orthorhombic Ga2CoFe3Cr2C2 [Fmmm, #69] by r2SCAN meta-GGA => electronic density of states near the Fermi level (within about 0.4 eV) 0.675 states/eV per atom, spin polarization near the Fermi level -32.95 %, max. Γ phonon freq. (computed cell) 707.2 cm-1, maximum site-projected spin moment 2.279 Bohr magnetons, E_mix (ref. CrCo2GaC and CrFe2GaC, both P4/mmm) 3.304 meV atom⁻¹
tetragonal intermetallic CdIn5 [P4/mmm, #123] by r2SCAN meta-GGA => electronic density of states near the Fermi level (within about 0.2 eV) 0.434 states/eV per atom
GaCl2I [C2/m], at 6 GPa by DD-RSH-CAM => computed lowest direct band-gap energy E_dir 5.235 eV
Sr4Ag3AuP2Sb2 [Imm2] by r2SCAN meta-GGA => mean Au–neighbor distance (3 nearest neighbors) 2.643 Å